Calculated properties

| formula | case | functional | remark | initial-state O 1s binding-energy shift (relative to its element's mean in the defect-free film) [eV] | initial-state O 1s binding-energy shift (relative to the same atom without the defect) [eV] |
|---|---|---|---|---|---|
| amorphous InGaZnO4 of low density (5.24 g/cm³) | O atom (bonded to 2 In, 1 Ga and 1 Zn; 2.69 Å from the defect) at an O vacancy (charge 0; the missing O was bonded to 2 In and 2 Zn; nearest metals In at 2.1 Å, In at 2.1 Å, Zn at 2.5 Å, Zn at 2.6 Å and Ga at 3.7 Å) | r2SCAN meta-GGA | not checked against measurements; a learned potential made the glass; includes a lasting rearrangement of the glass; with the core hole its sign may differ | 1.03 | -0.12 |